SOGGA run on rutile SnO2, +4.5% [001]/[110] shear strain finished: strain-induced change in total energy = 6.873 meV per atom, shear stress τ = 4.022 GPa
PET-OMat-S (machine-learned potential) run on In2AlAsSb2 (P3m1), -1% (0001) biaxial strain finished: strain-induced change in total energy = 1.786 meV per atom, half-trace of the in-plane stress tensor (compression negative) = -0.900 GPa
MACE-MPA-0 (machine-learned potential) run on Ti4N3 (Cmmm), [010] axis strained uniaxially by -1.5% finished: strain-induced change in total energy = 2.348 meV per atom, σ_uniaxial (tensile > 0) = -4.639 GPa
DFT-r2SCAN run on half-Heusler NbIrGe (F-43m), +1.5% uniaxial strain along [111] finished: strain-induced change in total energy = 3.152 meV per atom, σ_uniaxial (tensile > 0) = 3.841 GPa
rMS-RPBEl run on ReO3-type CaZrF6, +2.4% (001) biaxial strain finished: strain-induced change in total energy = 7.926 meV per atom, half-trace of the in-plane stress tensor (compression negative) = 2.750 GPa
Stillinger-Weber (force field) run on zincblende CdS (F-43m), [001] axis strained uniaxially by +1% finished: strain-induced change in total energy = 0.685 meV per atom, σ_uniaxial (tensile > 0) = 0.885 GPa
DFT-r2SCAN run on Al2Tl2SSe3 (P3m1), -2% (0001) biaxial strain finished: strain-induced change in total energy = 7.457 meV per atom, half-trace of the in-plane stress tensor (compression negative) = -2.681 GPa
AM05 run on Ag2TeI4 (I4/m), +1.6% (100) biaxial strain finished: strain-induced change in total energy = 0.660 meV per atom, half-trace of the in-plane stress tensor (compression negative) = 0.174 GPa
DFT-r2SCAN run on TiAu4 (I4/m), +2.4% (110) biaxial strain, out-of-plane dimension fixed finished: strain-induced change in total energy = 19.72 meV per atom, half-trace of the in-plane stress tensor (compression negative) = 7.203 GPa
DFT-r2SCAN run on Ca3N2 (P-3m1), +2.4% (10-10) biaxial strain, out-of-plane dimension fixed finished: strain-induced change in total energy = 9.038 meV per atom, half-trace of the in-plane stress tensor (compression negative) = 3.334 GPa
DFT (LDA) run on Ga2Al4PNAs4 (Cm), +3% shear strain between [001] and [010] finished: strain-induced change in total energy = 2.942 meV per atom, shear stress τ = 1.616 GPa
DFT (LDA) run on Pb5SnS5Se (P3m1), +3.6% (0001) biaxial strain, out-of-plane dimension fixed finished: strain-induced change in total energy = 26.89 meV per atom, half-trace of the in-plane stress tensor (compression negative) = 4.348 GPa
rigid-ion Morse (force field) run on Mg3ZnO4 (Pmmm), [010] axis strained uniaxially by -2% finished: strain-induced change in total energy = 3.119 meV per atom, σ_uniaxial (tensile > 0) = -5.522 GPa
MACE-MPA-0 (machine-learned potential) run on GaAlNP (R3m), +1% (0001) biaxial strain finished: strain-induced change in total energy = 1.732 meV per atom, half-trace of the in-plane stress tensor (compression negative) = 1.728 GPa
CHGNet 0.3.0 (machine-learned potential) run on beta′-MoO3 (P2_1/c), +1% (001) biaxial strain (remark: doubtful) finished: strain-induced change in total energy = -0.131 meV per atom, half-trace of the in-plane stress tensor (compression negative) = -0.038 GPa
r2SCAN+rVV10 run on Ga3VO7 (R3m), +2% (11-20) biaxial strain, out-of-plane dimension fixed finished: strain-induced change in total energy = 10.30 meV per atom, half-trace of the in-plane stress tensor (compression negative) = 6.754 GPa
PET-OMat-S (machine-learned potential) run on hexagonal Fe3Sn, [1-100] axis strained uniaxially by +0.5% finished: strain-induced change in total energy = 0.159 meV per atom, σ_uniaxial (tensile > 0) = 0.767 GPa
DFT-r2SCAN run on HfSn2O6 (P-31m), [0001] axis strained uniaxially by +2.4% finished: strain-induced change in total energy = 3.556 meV per atom, σ_uniaxial (tensile > 0) = 3.985 GPa
r2SCAN+SOC run on CaScCu2Pb2 (P-3m1), +1.5% biaxial strain in the (0001) plane (remark: doubtful) finished: strain-induced change in total energy = 3.449 meV per atom
DFT-PBEsol run on SiSn (P63mc), -1% biaxial strain in the (0001) plane finished: strain-induced change in total energy = 2.493 meV per atom, half-trace of the in-plane stress tensor (compression negative) = -1.507 GPa
DFT-r2SCAN run on ZnSe, [110] axis strained by +4.5%, remaining dimensions unchanged finished: strain-induced change in total energy = 14.80 meV per atom, σ_uniaxial (tensile > 0) = 4.630 GPa
DFT-PBEsol run on NiPdAg2O4 (P2/m), +2% biaxial strain in the (001) plane, other dimensions held finished: strain-induced change in total energy = 9.368 meV per atom, half-trace of the in-plane stress tensor (compression negative) = 5.811 GPa
DFT (LDA) run on Zn3S2Se (R3m), +4.5% (0001) biaxial strain, out-of-plane dimension fixed finished: strain-induced change in total energy = 41.82 meV per atom, half-trace of the in-plane stress tensor (compression negative) = 6.711 GPa
MACE-MPA-0+D3(BJ) (machine-learned potential) run on In2GaAlAs3P (Cm), -1% biaxial strain in the (001) plane finished: strain-induced change in total energy = 1.433 meV per atom, half-trace of the in-plane stress tensor (compression negative) = -0.924 GPa
DFT-PBEsol run on chalcopyrite MgSiP2, +2.25% [100]/[001] shear strain finished: strain-induced change in total energy = 1.624 meV per atom, shear stress τ = 1.117 GPa
revTPSS run on ZnTe, [001] axis strained uniaxially by +2.4% finished: strain-induced change in total energy = 1.114 meV per atom, σ_uniaxial (tensile > 0) = 1.021 GPa
DFT (LDA) run on BeZnSTe (R3m), [0001] axis strained uniaxially by -0.8% finished: strain-induced change in total energy = 0.544 meV per atom, σ_uniaxial (tensile > 0) = -1.040 GPa
SevenNet-l3i5 (machine-learned potential) run on Sr2HfPtO6 (C2/m), +3% biaxial strain in the (001) plane finished: strain-induced change in total energy = 16.84 meV per atom, half-trace of the in-plane stress tensor (compression negative) = 6.756 GPa
DFT-PBEsol run on NiAs-type BaO (P6_3/mmc), [1-100] axis strained by +2.4%, remaining dimensions unchanged finished: strain-induced change in total energy = 3.572 meV per atom, σ_uniaxial (tensile > 0) = 2.613 GPa
DFT-PBEsol run on B1 AlN, +2.4% (001) biaxial strain finished: strain-induced change in total energy = 13.29 meV per atom, half-trace of the in-plane stress tensor (compression negative) = 10.29 GPa
DFT-PBEsol run on K2NaLiSSe (Pmm2), -1% biaxial strain in the (100) plane finished: strain-induced change in total energy = 0.830 meV per atom, half-trace of the in-plane stress tensor (compression negative) = -0.545 GPa
MACE-MPA-0 (machine-learned potential) run on Sn2PbSi (I-42d), [110] axis strained uniaxially by +2% finished: strain-induced change in total energy = 0.862 meV per atom, σ_uniaxial (tensile > 0) = 0.420 GPa